DFT results

MS2 gives ordered Hf₀.₅Zr₂.₅AuN (space group I4/mmm, tetragonal) (remark: doubtful: it includes the strain energy of another functional's geometry) a ΔH_mix relative to Hf₃AuN (Pm3̄m) and Zr₃AuN (Pm3̄m) of -0.960 meV per atom.